Computed values

Q: What does DFT (r2SCAN) give for NiNpOsU (space group F-43m)?
A: The net magnetic moment is 0.00 μB/atom.

Task: estimate the DFT (r2SCAN) result for Rb3Li2MgF9 (space group P-3m1).
Answer: net magnetic moment 0.13 μB/atom

Task: estimate the r2SCAN+U+rVV10 result for Br6CaRbTi (space group C2/c).
Answer: net magnetic moment 0.11 μB/atom

Q: What does r2SCAN+U give for Ba2ClMnO7Si2 (space group P4bm)?
A: The net magnetic moment is 0.00 μB/atom.